Calculated properties

HSE06 predicts that a sheet of GeSSe (remark: doubtful) has a valence band maximum below the vacuum level of 6.19 eV.